When the gas-phase dissociation AlMe(NMe2)2 → AlMe(NMe2) + NMe2 is calculated with ωB97M-V//ωB97X-D3(BJ) (remark: not checked against measurements), the bond dissociation energy at 0 K is 4.01 eV. We ran RPBE//rev-vdW-DF2 on Ru2Al3 [I4/mmm] and found that its heat of formation at 298 K from harmonic phonons is -0.670 eV per atom. When an In atom (neighbours O at 2.05, 2.06, 2.07 and 2.08 Å; nearest metal Ga at 3.31 Å; 4.29 Å from the defect) at an O vacancy (charge +1; the missing O was bonded to 3 In; nearest metals In at 2.1 Å, In at 2.4 Å, In at 3.2 Å, In at 3.3 Å and Ga at 3.5 Å) in amorphous In-Ga-Zn oxide (In:Ga:Zn = 3:2:1) is calculated with HSE06 on r2SCAN geometries (remark: a learned potential made the glass; it may ionize in a larger cell; this form is never the stable one in HSE06), the s-projected atomic spin population (PAW sphere) is 0.012 electrons, the l = 1 projected spin population in the atom's PAW augmentation sphere is 0.003 electrons and the d component of the site-projected spin magnetisation (PAW sphere) is 0.000 electrons. When the reaction CH3(g) + H* → CH4(g) (abstraction by a radical) at a surface P atom on In0.5Ga0.5P(001)-(2×2), H-covered (one H per dimer, 1.28 nm² cell) is calculated with rev-vdW-DF2//r2SCAN+rVV10 (remark: r2SCAN+rVV10 missed its lab check on barriers; no saddle was found; one random arrangement of the alloy), the energetic span δE, max(Ej − Ei) with state j after state i, desorption included is 0.14 eV. We ran r2SCAN+rVV10 on Rh single atom on free-standing 1H-phase MoS2 monolayer with one Re dopant occupying one Mo site (at the top of the penetration barrier) and found that its absolute out-of-plane displacement from the sheet mid-plane is 0.85 Å, its Bader charge on the Rh atom is 0.15 e, its local magnetic moment on the Rh atom from Hirshfeld partitioning is 0.20 Bohr magnetons, its total magnetic moment is 0 Bohr magnetons, its d_min(Rh–S) is 2.26 Å and its d_min(Rh–Re) is 2.43 Å. When the reaction 2 Zn(C2H5)2(g) + MoO2F2(g) → Mo(s) + 2 Zn(C2H5)F(g) + C2H4(g) + 2 CO(g) + 3 H2(g) is calculated with rev-vdW-DF2 (remark: this method missed its lab check, putting depositions too far uphill), the reaction energy without zero-point or thermal corrections is 4.32 eV, the ΔG at 200 °C with each gas at 1 bar is 0.48 eV, the ΔG at 300 °C with each gas at 1 bar is -0.18 eV and the ΔG at 400 °C with each gas at 1 bar is -0.84 eV. When PtIn2 [Fm-3m] is calculated with RPBE, the cell length a is 6.5376 Å. Experimentally, it has a = 6.36 Å (CaF2 type). When monoclinic (P21/c) HfO2 with Si on 3.12% of the cation sites and Sn on 3.12% of the cation sites (stress-free, one quasi-random Hf30SiSnO64 cell) is calculated with r2SCAN meta-GGA (remark: not checked against measurements), the pseudocubic short-axis length is 5.106 Å, the intermediate edge length of the pseudocubic cell is 5.139 Å and the largest of the three pseudocubic cell lengths is 5.329 Å. When S substituting for Mo at the (112)[1-10] symmetric tilt grain boundary in C11b MoSi2 (one solute atom per 0.82 nm²) is calculated with DFT (PBEsol) (remark: not checked against measurements), the Rice-Wang ΔW_sep per solute, most favorable free-surface site on either side of the fracture (< 0 embrittling) is -2.92 eV. When the vacancy-H pair (v_Si–H_i) in α-quartz SiO2 [#154] (charge -1, atom: Si with 4 O at 1.56 to 1.66 Å, 2.8 Å from the defect) is calculated with r2SCAN ΔSCF (remark: such values missed their lab check; the frozen core may make Si's shifts 10 to 20% too large), the Si 2p XPS chemical shift relative to the defect-free host is -2.05 eV, the initial-state Si 2p binding-energy shift with respect to the pristine crystal is -1.96 eV and the core-hole screening component of the silicon 2p XPS chemical shift vs. the defect-free crystal is -0.09 eV. We ran r2SCAN on HSE06 geometries on the Mg-O pair (Mg_Zn–O_i) in InGaZnO4 [#10] (Ga and Zn ordered in rows, charge +1, spin 1/2, about Cs symmetry, nucleus: Mg with 6 O at 1.97 to 2.13 Å, part of the defect, 2.12 Å from the atom with the most spin) and found that its CQ(²⁵Mg) is 4.66 MHz and its net unpaired spin inside the atomic Voronoi polyhedron is -0.004 electrons. When Ti2InC MAX phase (relaxed using the r2SCAN functional) is calculated with LAK + Boltzmann transport with a constant mean free path (remark: the same calculation in r2SCAN missed its lab check; the mean Hall coefficient's sign depends on the scattering that is assumed; so anisotropic that a polycrystal's value can lie far from the mean), the low-field ordinary Hall constant at 295 K for a field applied along the a direction (positive if hole-like) is -2.65 ×10⁻¹⁰ m³/C, the low-field ordinary Hall coefficient RH at 295 K for B ∥ c is 2.97 ×10⁻¹⁰ m³/C and the directionally averaged low-field Hall coefficient R0 at T = 295 K is -0.774 ×10⁻¹⁰ m³/C. We ran ωB97M-V/SMD//B3LYP-D4 on the cleavage of the Si-N bond in Si(NHSiH3)3-NH2 (Si3N4 cluster model) by aqueous HF in the presence of acetic acid (with 3 extra water molecules treated explicitly, 1 mol L⁻¹ preassembled etchant, via an associative pathway) (remark: this method missed its lab check; ωB97M-V's Si-N barriers are far below those from measured etch rates) and found that its Gibbs free energy barrier at 25 °C (largest rise from the reactants or any preceding minimum) is 23.8 kJ/mol and its log10 of the per-bond transition state theory rate in s⁻¹ at 25 °C with 1 M preformed etchant complex is 8.6. We ran r2SCAN+rVV10//rev-vdW-DF2 on surface-bound CH2CHNCH2 on silicon-terminated NiSi2(111) (remark: the same calculation in rev-vdW-DF2 missed its lab check) and found that its energy of adsorption (negative = exothermic) is -2.26 eV and its E_form (ref. CH4(g), NH3(g), H2(g)) is 3.37 eV. When substitutional Cl on the O site (ClO) in bixbyite In2O3 (ground-state structure at each charge state q) is calculated with DD-r2SCAN (remark: not checked against measurements), the algebraically smallest eigenvalue of Pij, the elastic dipole tensor, in the +1 charge state with EF at the valence-band edge (positive if the crystal expands) is 9.3 eV, the P2 (principal elastic dipole components ordered P1 ≤ P2 ≤ P3, positive = expansive), q = +1, EF = E_VBM is 12.1 eV and the P1 in the +1 charge state for EF = Ev (elastic dipole principal values ordered P1 ≥ P2 ≥ P3, positive for dilatation of the crystal) is 19.7 eV. We ran r2SCAN meta-GGA on the Li self-interstitial (Li_i) in Al3Li [#221] (remark: a host atom left its site as it relaxed) and found that its defect relaxation volume (216-site supercell) is 16.5 Å3, its d_min(defect–Li) is 1.97 Å and its Q_Bader(Li), defect atom is 0.79 e. When adsorbed SiH4 on clean GaAs(110) (non-dissociative adsorption, θ = 0.74 nm⁻²) is calculated with RPBE-D3//r2SCAN+rVV10 (remark: the same calculation in r2SCAN+rVV10 missed its lab check), the adsorption energy, defined as E(adsorbate/surface) − E(surface) − E(free adsorbate) is -0.26 eV. When a Zn atom (bonded to 4 O; 3.41 Å from the defect) at an O vacancy holding one H (charge -1; as H on metal; the missing O was bonded to 2 Ga and 2 Zn; nearest metals Ga at 1.1 Å, Ga at 1.7 Å, Zn at 2.5 Å, Ga at 3.2 Å and Zn at 3.4 Å) in amorphous Ga-Zn-O with Ga:Zn = 2:1 is calculated with HSE06 on r2SCAN geometries (remark: such values missed their lab check; a learned potential made the glass; metals trap two of the electrons, and in HSE06 such forms are almost never as stable as charge +1; includes a lasting rearrangement of the glass), the C_Q(⁶⁷Zn) is -31.5 MHz. We ran LAK on L21 Cu2TiAl (relaxed using the r2SCAN functional) and found that its ρ₀λ figure of merit in the constant-mean-free-path approximation is 11.5 ×10⁻¹⁶ Ω m². We ran ωB97M-V//r2SCAN+rVV10 on the etch reaction LaF3(s) + CH3COOH(g) → LaF2(CH3COO)(g) + HF(g) of bulk LaF3 crystal [P-3c1] (remark: only r2SCAN+rVV10 has a lab check's verdict) and found that its overall reaction energy per atom removed is 4.47 eV. We ran r2SCAN on r2SCAN+rVV10 geometries on a C atom (bonded to 2 C and O) of intact adsorbed acetylacetone (enol) on pristine (001) facet of m-HfO2 (adsorption density 0.95 nm⁻²) (remark: the surface is metastable, as it has a lower form; at best metastable, as a reacted form is lower; a bond of the surface opens) and found that its initial-state Bader charge of C (no core hole) is 0.38 e, its final-state partial charge on C from Bader analysis, including the charge of the core hole is -0.59 e and its change in adsorbate Bader electron population from the ground state to the core-hole state (overestimates electron transfer) is 0.22. When an O atom (of a hydroxyl; neighbours Ga at 2.02 Å (which has 5 O), Zn at 2.07 Å (4 O), In at 2.48 Å (6 O); H at 0.979 Å; 0.98 Å from the defect) at interstitial H (charge +1; as a hydroxyl; nearest metals Ga at 2.5 Å, Zn at 2.6 Å, In at 2.8 Å, In at 2.8 Å and In at 3.0 Å) in amorphous In-Ga-Zn-O (In:Ga:Zn = 2:2:1) is calculated with r2SCAN meta-GGA (remark: not checked against measurements; a learned potential made the glass; without the cell's charged background, about 0.2 eV higher per unit of positive charge; with the core hole its sign may differ), the O 1s XPS binding energy shift (initial-state approximation) referenced to the mean of all O sites in the defect-free film is 1.11 eV and the O 1s binding energy shift without final-state effects, relative to the same atom in the absence of the defect is 1.67 eV. We ran LDA on r2SCAN+rVV10 geometries on Y substituting for Hf at the 180° domain wall on (010) in ferroelectric orthorhombic (Pca2_1) HfO2 (with the tetragonal pattern kept and the polar layers in register, at -1% biaxial strain across the polar axis, charge -1, defect at (0, 0, 0) of the non-polar parent's cell, one defect per 53 Å² of wall) (remark: not checked against measurements; uncorrected for its images' field, which can attract the wall) and found that its absolute domain-to-domain energy difference of the defect is 0.001 eV. We ran RPBE//rev-vdW-DF2 on C2(ads) on (Al,Sc)-terminated Al3Sc(111) with preadsorbed Al (13.8 nm⁻²) (slab cell with a surface area of 1.16 nm²) (remark: the same calculation in rev-vdW-DF2 missed its lab check on clean surfaces) and found that its formation energy relative to CH4(g) and H2(g) is 4.57 eV. We ran r2SCAN+rVV10 on Al-doped tetragonal (P42/nmc) ZrO2 with Al on 6.25% of cation sites and compensating vacancies on 1.56% of O sites (film constrained in plane to the (111) net of the polar phase, biaxially strained by +2%, own lowest-energy orientation, alloy modeled by one Zr30Al2O63 SQS) (remark: the tetragonal cell is distorted, and is tetragonal only on average) and found that its crystal density is 5.808 g cm⁻³ and its effective polar-mode frequency is 224 cm^-1. When the gas-phase reaction Hf(CF3)(OMe)3 → Hf(OMe)3 + CF3 is calculated with r2SCAN-D4//PBE0-D3(BJ) (remark: not checked against measurements), the reaction enthalpy for bond cleavage at 298 K is 308.5 kJ/mol. When an In atom (bonded to 5 O at 2.08 to 2.23 Å) in amorphous In-Ga oxide (In:Ga = 1:1) (defect-free, quenched sample 2) is calculated with r2SCAN meta-GGA (remark: such values missed their lab check, which had only other elements; a learned potential made the glass), the ¹¹⁵In quadrupolar coupling constant C_Q is -225 MHz and the asymmetry parameter η of the electric field gradient tensor is 0.57. When gaseous Ru(CO)3(NCMe)⁺ (doublet, cation of: (acetonitrile)tricarbonylruthenium) is calculated with ωB97X-D3(BJ), the shortest distance from the central ruthenium atom to a ligand carbon atom is 1.920 Å, the max. central atom-ligand distance d(Ru-C) is 1.996 Å, the interatomic distance d(Ru-N) is 2.088 Å, the smallest angle subtended at ruthenium by two bonded carbon atoms is 90 °, the largest carbon–ruthenium–carbon bond angle is 180 ° and the smallest carbon–ruthenium–nitrogen angle is 90 °. When the bcc niobium (552)/(112) grain boundary (Σ3, asymmetric tilt about [1-10]) is calculated with r2SCAN meta-GGA (remark: this method missed its lab check), the grain boundary formation energy is 1.241 J/m² and the excess volume per area, ΔV/A is 0.13 Å. We ran PBEsol ΔSCF on r2SCAN+rVV10 geometries on a surface Si atom (bonded to 3 N, and to N of the adsorbate; 1.3 Å below the adsorbate-free surface's top heavy atom) beside intact adsorbed Hf(NMe2)4 on amorphous Si3N4 with NH2 and NH surface densities of 4.3 and 4.3 nm⁻², respectively (adsorption density 0.86 nm⁻²) (remark: its lab check passed, but had no case like this; one small patch, and a learned potential made the glass; the surface is metastable, as it has a lower form; a bond of the surface opens) and found that its Si 2p3/2 XPS binding energy referred to the vacuum level of the surface before adsorption and calibrated to a single measured peak is 105.86 eV and its Si 2p3/2 CLS relative to the substrate component is 0.75 eV. When charge-compensated Gd/Sc co-doped polar orthorhombic ZrO2 (Pca2_1) with Gd on 3.12% and Sc on 3.12% of cation sites and vacancies on 1.56% of O sites (mechanically free, single Zr30GdScO63 SQS, monodomain, long axis as 1, polarization as 3, sign of P taken from the fluorite reference) is calculated with DFT-LDA (remark: not checked against measurements), the d33 is -3.4 pm/V, the d31 is 0.0 pm/V, the d32 is -2.8 pm/V, the d15 is -1.4 pm/V, the d24 is 10.0 pm/V and the d33,f with in-plane substrate clamping, along c is -4.40 pm/V. When an isolated slab with 8 metal-atom layers built from bulk P42/nmc ZrO2 in the (100) orientation (hkl in the 3.6 × 3.6 × 5.2 Å cell setting, 3 HCl/37 Å² adsorbed on each face) is calculated with r2SCAN+rVV10 (remark: not checked against measurements; some molecules are loosely bound and turn easily; sensitive to the arrangement of H; the k-mesh can miss a band edge), the electron affinity (EA) based on the bulk conduction band edge, averaged over the top and bottom surfaces is 3.98 eV.